DFT results

We ran r²SCAN+rVV10 on Cs2Pt2Bi2I in I4/mmm, No. 139 and found that its calculated band gap is 0.00 eV.

When SiCH2Br2 in Ama2, No. 40 is calculated with HSE06, the calculated band gap is 5.31 eV.

We ran r2SCAN on Nb2BeGe in P2_1/m, No. 11 and found that its calculated band gap is 0.00 eV.

When CuC2N3 in Cmcm is calculated with optB86b-vdW, the calculated band gap is 2.12 eV.

When Th3ZrO8 in I-42m is calculated with HSE06, the calculated band gap is 6.10 eV.

We ran HSE06 on RbIn(SeO3)2 in P-3m1, No. 164 and found that its calculated band gap is 4.80 eV.

We ran HSE06 on TlAgBe2Te4 in I-4, No. 82 and found that its calculated band gap is 0.71 eV.

We ran r²SCAN+rVV10 on KCl3 in Pbca, No. 61 and found that its calculated band gap is 2.86 eV.

When Ge2TeO6 in P-31m, No. 162 is calculated with HSE06, the calculated band gap is 3.07 eV.

When NaZnGe in P6_3/mmc, No. 194 is calculated with r2SCAN, the calculated band gap is 0.00 eV.

When Ga(NO2)(NO3)4 in C2, No. 5 is calculated with HSE06, the calculated band gap is 3.68 eV.

When (NF3)(BrF5) in P21/m is calculated with HSE06, the calculated band gap is 4.55 eV.

As measured, BiSI (Pnma) has an optical gap of 1.64 eV (optical absorption). When demicheleite-(I) (BiSI) is calculated with G0W0 with spin-orbit coupling, the calculated band gap is 1.90 eV.

We ran G0W0 with spin-orbit coupling on K2LiRhH6 in P-3m1, No. 164 and found that its calculated band gap is 5.37 eV.

When Ba2TaO3N in Immm, No. 71 is calculated with r²SCAN+rVV10, the calculated band gap is 1.12 eV.

We ran DD-r²SCANH with spin-orbit coupling on AgSbF4 in C222_1, No. 20 and found that its calculated band gap is 6.60 eV.

When ScMo7 in Im-3m is calculated with PBEsol, the calculated band gap is 0.00 eV.

We ran r2SCAN on K4OCl2 in C2/m, No. 12 and found that its calculated band gap is 2.18 eV.

When SiO2 (quartz, P3121) is measured, the band gap is 9.0 eV (approximate). When SiO2 in P6/mmm, No. 191 is calculated with HSE06, the calculated band gap is 7.15 eV.

We ran r2SCAN on LuSc(BO3)2 in R-3, No. 148 and found that its calculated band gap is 5.03 eV.

We ran r2SCAN on SrCa7Pd2 in Fm-3m, No. 225 and found that its calculated band gap is 0.00 eV.

When RbKSe3 in Cmc2_1, No. 36 is calculated with HSE06, the calculated band gap is 1.48 eV.

When K2AgAsBr6 in Fm-3m, No. 225 is calculated with HSE06, the calculated band gap is 1.31 eV.

When LiSbSCl2 in Cmcm, No. 63 is calculated with HSE06, the calculated band gap is 2.79 eV.